Calculated properties

| Crystal | Symmetry | Case | Method | Remark | Result |
|---|---|---|---|---|---|
| anatase titanium dioxide | - | C-for-Ti substitution | HSE06 | the carriers may be the host's own; a charge may not be stable; the host's gap is unsure | (4+/3+) transition level above the valence band 0.93 eV; (4+/3+) transition level below the conduction band 2.75 eV |
| bare TiN(100) | - | Cl atom (bonded to Ti of the surface; one of 2 alike) of reacted Cl2 (split into 2 × Cl (on Ti)), coverage 0.86 per nm² | r²SCAN+rVV10 | other products may be lower | bond length between adsorbate Cl and surface Ti 2.31 Å; height above the topmost non-hydrogen atom of the adsorbate-free surface 2.4 Å |
| amorphous In-Ga oxide (In:Ga = 1:2) | - | O atom (bonded to 1 In and 3 Ga at 1.88 to 2.34 Å), defect-free, quenched sample 1 | LAK on r²SCAN geometries | such values missed their lab check; a learned potential made the glass | nuclear quadrupole coupling constant C_Q of ¹⁷O -2.83 MHz |
| the reaction Mo(CH3)Cl4* + H* → MoCl4* + CH4* on Mo(321) | - | - | harmonic transition-state theory on optB88-vdW//rev-vdW-DF2 | the same calculation in rev-vdW-DF2 missed its lab check on barriers; the barrier may be far too high, as the path may not begin at the reactant's lowest pose | log10(k_f/s⁻¹) at 200 °C, per site at unit coverages -3.2; log10(k_f/s⁻¹) at 300 °C, per site at unit coverages -0.5; log10(k_f/s⁻¹) at 400 °C, per site at unit coverages 1.4; log10 of the reverse rate constant in s⁻¹ at 300 °C, per site at unit coverages -3.8 |
| reaction Ru(C6H6)(chd)* → Ru(C6H6)* + chd* on Ru(0001) precovered with 5.0 O per nm² | - | 1.59 nm² cell, chd: 1,3-cyclohexadiene | RPBE//rev-vdW-DF2 | the path may rise further; only an estimate, as no saddle converged; the reactant is unbound in this method, so this means little | E_TS − E_IS, with the adsorbed reactant as initial state 1.39 eV |
| polar orthorhombic (Pca21) Hf0.5Zr0.5O2 with Ga on 6.25% of the cation sites and compensating vacancies on 1.56% of the O sites | - | (111) film at 0% biaxial strain, one quasi-random Hf15Zr15Ga2O63 cell, uniform polarization reversal through the tetragonal structure | r²SCAN+rVV10 | the tetragonal structure is distorted | V/N_cation at the transition state 33.62 Å³; calculated band gap (at the transition state) 4.04 eV |
| gas-phase reaction Y(dmap)3 + H2O → Y(OH)(dmap)2 + Hdmap | - | dmap: 1-dimethylamino-2-propoxo | ωB97M(2)//PBE0-D3(BJ) | not checked against measurements | heat of reaction at 298 K (ΔH, negative if exothermic) 46.8 kJ mol⁻¹ |
| gas-phase dissociation ZrCl4(NMe3)⁻ → ZrCl3(NMe3) + Cl⁻ | - | - | ωB97M-V//ωB97X-D3(BJ) | not checked against measurements | dissociation energy (T = 0 K) 2.40 eV |
| Al(C2H5)F2 adsorbate on the Al/Co-terminated CoAl(110) facet | - | - | optB88-vdW//rev-vdW-DF2 | the same calculation in rev-vdW-DF2 missed its lab check on binding energies | ΔG of adsorption at 200 °C and a pressure of 10 Pa, harmonic adsorbate model -0.46 eV; ΔG of adsorption at 300 °C and a pressure of 10 Pa, harmonic adsorbate model -0.18 eV; ΔG of adsorption at 400 °C and a pressure of 10 Pa, harmonic adsorbate model 0.09 eV |
| wurtzite-structure Al0.75Sc0.25N with 16.7% of its cation sites occupied by Ga | - | (0001) film, +1% biaxial strain, one Al28Sc12Ga8N48 SQS | r²SCAN+rVV10 | not checked against measurements | static dielectric constant in the c-plane, strain-clamped 9.50; static dielectric constant parallel to c at constant strain, ε_∥^S 12.59 |
| amorphous Mo60Si15N25 | - | melt-quenched | LDA on PBEsol geometries | a learned potential made the glass | DOS at the Fermi level 0.58 states/(eV atom) |
| diamond cubic silicon | #227 | Al at a substitutional site complexed with Al at a substitutional site, charge -1, spin 1/2, about D3d symmetry, nucleus: Al with 3 Si at 2.40 to 2.41 Å and 1 Al at 2.64 Å, part of the defect and with the most spin, mean of 2 alike | PBEsol on HSE06 geometries | - | quadrupole coupling constant C_Q(²⁷Al) 9.55 MHz; net spin within the atom's Voronoi cell 0.229 electrons |
| non-crystalline In-Zn oxide of metal composition In:Zn = 1:5 | - | Zn atom (bonded to 4 O; 3.65 Å from the defect) at an O vacancy holding two H (charge 0; as two H on metals; the missing O was bonded to 3 In; nearest metals In at 2.0 Å, In at 2.3 Å, In at 2.8 Å, Zn at 3.5 Å and Zn at 3.6 Å) | r²SCAN | not checked against measurements; a learned potential made the glass; with the core hole its sign may differ | initial-state zinc 1s core-electron binding energy minus its mean value in the film without defects 0.68 eV; Zn 1s binding energy shift in the initial-state approximation, relative to the same atom without the defect 0.11 eV |
| complexation reaction [MoF6(H2O)] + F⁻ ⇌ [MoF7]⁻ + H2O in aqueous solution | - | - | ωB97M-V/SMD//B3LYP-D4 with 12 explicit outer waters plus a DLPNO-CCSD(T) correction found without them | the same calculation in ωB97M-V/SMD missed its lab check; the method's mean absolute error on like measurements is 2.3 log units | log K for binding at 25 °C 5.5 |
| B on Ta's site in amorphous Ta2N | - | mean over sites | r²SCAN | not checked against measurements; a learned potential made the glass; some hops don't start from their lowest state; sites were chosen for an easy hop of the host's atom | hopping barrier to a neighbouring vacant Ta site 0.43 eV |
| bilayer of a-Al2O3 on top of a-InGa3Zn2O8 | - | Zn atom (bonded to 1 H at 1.68 Å and 3 O at 1.92 to 2.06 Å; bonded to the added H; 0.3 Å into the amorphous InGa3Zn2O8 from the interface) at an O vacancy with added 2 H (charge +2; 0.9 Å into the amorphous InGa3Zn2O8 from the interface) in a stack | HSE06 ΔSCF | atoms' shifts narrowly missed their lab check; one small model of the interface; includes a wider rearrangement of the stack | E_B(Zn 2p, with defect) − E_B(Zn 2p, same atom without defect) 0.89 eV |